DFT results

Crystal; Symmetry; Case; Method; Total magnetic moment per atom [μ_B/atom]; experiment
perovskite SmRhO3; -; -; WC; 1.00; -
CoPt; P21/m, #11; -; BEEF-vdW; 1.15; CoPt (CuAu type, P4/mmm): saturation moment per atom = 1 μB (0 K, ordered state)
RaCrS2; -; (001) film, film thickness ~9 Å, plane indexed on the ordered lattice, Te replacing the outermost S atoms; HSEsol; 1.00; -
Ir5CoAl4; -; (110) film, about 8 Å thick; DFT (r2SCAN); 0.28; -